Computed values

When an ordered substitutional alloy with Se occupying 1/16 of the Ru sites in ruthenium metal [P6₃/mmc, hexagonal] (neutral Ru15Se cell of symmetry Pm, in tension along [0001], other stresses relaxed) is calculated with r2SCAN (remark: run without spin, though a magnetic state lies lower at the highest stress; the cell distorts with no load, and only one orientation of that was followed), the tensile Cauchy stress σ at a strain of 1% is 4.12 GPa, the tensile Cauchy stress σ at a strain of 2.5% is 10.2 GPa, the tensile Cauchy stress σ at a strain of 5% is 19.1 GPa, the tensile Cauchy stress σ at a strain of 7.5% is 25.6 GPa, the tensile Cauchy stress σ at a strain of 8.8% is 27.7 GPa and the tensile Cauchy stress σ at a strain of 10% is 28.5 GPa. We ran PBEsol on orthorhombic nickel monosilicide [Pnma, orthorhombic] (MnP-type structure, axes b < a < c, in uniaxial strain normal to (010), lateral lattice held) (remark: not well converged with the k-mesh, so an early peak may not be real; past the first instability in r2SCAN) and found that its tensile Cauchy stress σ at a strain of 31.5% is 36.6 GPa, its tensile Cauchy stress σ at a strain of 33% is 36.6 GPa, its tensile Cauchy stress σ at a strain of 36% is 36.1 GPa and its tensile Cauchy stress σ at a strain of 39% is 34.8 GPa.